DFT results

r2SCAN meta-GGA predicts that Cr substituting for Nb in Sr2AlNbO6 (Fm-3m) (1 in 4) has a lattice constant a of 7.737 Å, a mean distance from the doped site to its 6 nearest neighbours of 1.890 Å and a change in volume per atom of -1.914 %. HSE06 hybrid DFT gives SnPb₄Se₂Te₃ (Cm) a lattice constant a of 15.04 Å, a lattice constant b of 4.489 Å, a lattice constant c of 11.01 Å, a density of 7.667 g/cm³, a mean distance to the nearest neighbour of 3.044 Å and a β of the conventional cell of 119.8 °. r2SCAN meta-GGA predicts that Al₅InP₂As₄ (P1) has a lattice constant a of 4.010 Å, a lattice constant b of 6.587 Å and a lattice constant c of 10.60 Å. r2SCAN meta-GGA predicts that a Hg_Ga center (site 1 of 2) in GaIn₂Sb₃ (P3m1) (1 in 8) has a lattice constant a of 4.532 Å, a lattice constant c of 22.46 Å, a mean distance from the doped site to its 4 nearest neighbours of 2.802 Å and a change in volume per atom of 0.447 %.